HfSSe over HfSe₂ (Se, Hf and S planes from the bottom up) under AbC AcB-to-AbC BaC sliding, sites labeled bottom to top, uppercase for anions and lowercase for cations, strained to the same lattice parameter by DFT (LDA) (remark: not checked against measurements; rough, as the gap is nearly or fully closed; the LDA lacks long-range dispersion) -> areal interlayer binding energy of the AbC AcB stacked bilayer 11.97 meV Å⁻²
HfSiO₄ (I4₁/amd, no. 141), H–vacancy defect pair (Hᵢ–v_O), charge -2, C1 symmetry, local vibrational mode: the only one by DFT (r2SCAN) -> harmonic frequency shift on replacing the defect's hydrogen with deuterium -496.3 cm^-1, harmonic isotopic frequency ratio ω_H/ωD (D substituted for the H atom of the defect) 1.404
the aqueous cleavage of the Si-N bond of Si(OH)3-NHSiH3 (a cluster model of silicon nitride) by water, no further explicit waters, etchant at 1 mol/L, direct path with no adduct by r2SCAN-D4/SMD//B3LYP-D4 (remark: this method missed its lab check; ωB97M-V's Si-N barriers are far below those from measured etch rates) -> Gibbs free energy barrier at 25 °C (largest rise from the reactants or any preceding minimum) 121.1 kJ mol⁻¹, log10 of the Eyring rate constant per bond (s⁻¹) in pure water at 25 °C -8.4
wurtzite-type GaN with magnesium substituted on 37.5% and tungsten on 12.5% of the cation sites, cell relaxed to zero stress, single Ga₂₄Mg₁₈W₆N₄₈ SQS, all units switched together via the layered hexagonal phase by DFT (r2SCAN) (remark: not checked against measurements; an electronic state is unsure) -> energy barrier to polarisation reversal, ΔEb 130.8 meV per formula unit, energy difference between the reversed and initial states at fixed dopant positions 17.0 meV per formula unit, spontaneous polarization Ps (half the switched charge along c) 116.5 μC/cm2